VTaRh6 (P4/mmm)
functional: r2SCAN
ρ(300 K): 10.3 uOhm cm

ZrPdAgSn (No. 216)
functional: HSE06
volume: 18.6 Å^3/atom